Computed values

| formula | space group | method | result |
|---|---|---|---|
| Ca2AuZn3 | #8 | r2SCAN | cell volume per atom 20.9 Å³/atom |
| FeIr10B3 | #225 | r2SCAN | cell volume per atom 12.9 Å³/atom |
| Hf3SnO8 | #3 | r2SCAN | net magnetic moment μ 0.00 Bohr magnetons per atom |
| orthorhombic Bi2SiO5 | #36 | G0W0@r2SCAN (with r2SCAN's spin-orbit coupling added) | calculated smallest direct gap from G0W0 with spin-orbit coupling 4.23 eV; calculated energy difference between the lowest direct and fundamental quasiparticle gaps (G₀W₀ including spin–orbit coupling) 0.10 eV |